Simulation summary

LDA run on AlBP2 in No. 156, under biaxial strain of +0.5% in the (11-20) plane (remark: doubtful: the gap is so narrow that the bands may be inverted) finished: electron effective mass = 0.28 m0